Calculated properties

[PET-OMat-S (machine-learned potential)] Nb2MoZn (P4/mmm), -2.25% strain along [110], no Poisson relaxation: lowest zone-center optical phonon frequency (negative if imaginary) = 124.0 1/cm